Simulation summary

compound	symmetry	case	method	remark	result	measured
Rb4GaTaF12	P-3m1	-	r2SCAN	doubtful: the result may have an error that comes from the set-up or the analysis	hole conductivity effective mass (directional harmonic mean) 7.111 m0	-
PbTiO2S	P4/mmm	-	PBE	doubtful: the gap is so narrow that the bands may be inverted	hole conductivity effective mass (directional harmonic mean) 0.153 m0	-
zinc-blende AlP	F-43m	-	GLLB-SC	-	hole conductivity effective mass (directional harmonic mean) 0.390 m0	-
Al₃Sc₂YN₆	Cm, no. 8	-	PBE	-	hole conductivity effective mass (directional harmonic mean) 0.568 m0	-
rhombohedral AlLaO₃	R3̄c, no. 167	ε_biax = +1.6% in the (0001) plane	PBE	doubtful	hole conductivity effective mass (directional harmonic mean) 1.070 m0	-
PbBi2SnO6	R3	+1% biaxial strain in the (10-10) plane	LDA	-	hole conductivity effective mass (directional harmonic mean) 1.347 m0; E_strained − E_unstrained 0.199 meV per atom; average in-plane stress (tensile positive) 0.350 GPa	-
β-CdH₂O₂	-	-	LDA	-	hole conductivity effective mass (directional harmonic mean) 1.027 m0; G_VRH 27.65 GPa; VRH Young's modulus 72.66 GPa; elastic tensor component C11 132.4 GPa; elastic tensor component C12 68.22 GPa	-
ZnSiN₂	R3m, no. 160	-	PBE	-	hole conductivity effective mass (directional harmonic mean) 0.594 m0	-
HfZrSe4	-	sheet	rSCAN	-	hole conductivity effective mass (directional harmonic mean) 0.186 m0	-
karrooite (Ti₂MgO₅)	-	ε_biax = -2% in the (100) plane	optB88-vdW	doubtful	hole conductivity effective mass (directional harmonic mean) 1.011 m0	-
GaIn₃Se₃S	P3m1, no. 156	-	r2SCAN+D4	-	hole conductivity effective mass (directional harmonic mean) 0.250 m0	-
Cd₈SSe₇	Pm, no. 6	applied [100]–[010] shear of +4.5%	PBE	-	hole conductivity effective mass (directional harmonic mean) 0.215 m0	-
MgSnO₂	P4mm, no. 99	-	PBE+D3(BJ)	doubtful	hole conductivity effective mass (directional harmonic mean) 1.644 m0	-
Cs4TlNbBr12	R-3m	-	SCAN	doubtful	hole conductivity effective mass (directional harmonic mean) 1.694 m0	-
AlN	F-43m	-	r2SCAN+D3(BJ)	doubtful	hole conductivity effective mass (directional harmonic mean) 0.689 m0	-
Zn₂CdMgS₄	P3m1, no. 156	(0001) plane strained biaxially by +1.5%, remaining dimensions unchanged	PBEsol	-	hole conductivity effective mass (directional harmonic mean) 0.498 m0; E_strained − E_unstrained 4.317 meV per atom; average in-plane stress (tensile positive) 2.105 GPa	-
Ga₄ZnHgS₈	C2, no. 5	6 GPa	PBE	-	hole conductivity effective mass (directional harmonic mean) 0.406 m0	-
ZnTe	P3m1, no. 156	-	PBE	-	hole conductivity effective mass (directional harmonic mean) 0.189 m0	ZnTe (phase not stated): hole mass 0.6 m_e (weighted average)
Pb₃Ge₂Te₅	R3̄m, no. 166	(101̄0) plane strained biaxially by +2%, remaining dimensions unchanged	PBEsol	-	hole conductivity effective mass (directional harmonic mean) 0.114 m0; E_strained − E_unstrained 8.276 meV per atom; average in-plane stress (tensile positive) 2.175 GPa	-
Zn₃Cd₅S₇Se	R3m, no. 160	-	PBE+D3	-	hole conductivity effective mass (directional harmonic mean) 0.340 m0	-
vacancy-ordered double perovskite Cs₂TeCl₆	-	-2.4% uniaxial strain parallel to [110]	LDA	doubtful	hole conductivity effective mass (directional harmonic mean) 2.365 m0	-
Zn₃MgO₄	P3m1, no. 156	(0001) plane strained biaxially by +1.6%, remaining dimensions unchanged	WC	-	hole conductivity effective mass (directional harmonic mean) 0.600 m0	-
InSc₃Y₄N₈	P2/m, no. 10	-	PBE	-	hole conductivity effective mass (directional harmonic mean) 0.438 m0	-
AlScO₃	C2/m, no. 12	-	PBE	doubtful	hole conductivity effective mass (directional harmonic mean) 2.323 m0	-
AlGaP₂	Cm, no. 8	-	mBJ	-	hole conductivity effective mass (directional harmonic mean) 0.424 m0	-
TiZrSn₂O₆	P4mm, no. 99	-	LAK	-	hole conductivity effective mass (directional harmonic mean) 0.537 m0	-
Mo2S3Se	C2/m	+1.6% biaxial strain in the (100) plane, other dimensions held	GFN1-xTB (tight binding)	-	hole conductivity effective mass (directional harmonic mean) 1.238 m0	-
Cd2SnSiN4	Pc	on the lattice of Zn2SnSiN4	LAK	-	hole conductivity effective mass (directional harmonic mean) 0.792 m0	-
Sn3PtS8	R-3m	-	PBE	-	hole conductivity effective mass (directional harmonic mean) 1.549 m0; G_VRH 26.49 GPa; VRH Young's modulus 65.14 GPa; elastic tensor component C11 73.71 GPa; elastic tensor component C12 20.73 GPa	-
Zn3InGaO6	R3m	+1.2% biaxial strain in the (0001) plane	PBEsol	doubtful: the differences between the cells may be largely numerical noise or rounding	hole conductivity effective mass (directional harmonic mean) 0.913 m0	-
RuTiTe	F4̄3m, no. 216	-	PBEsol	-	hole conductivity effective mass (directional harmonic mean) 0.610 m0	-
SnCdSiGeO₇	P1, no. 1	+2.4% strain along the [010] axis, no transverse cell relaxation	mBJ	doubtful	hole conductivity effective mass (directional harmonic mean) 2.507 m0	-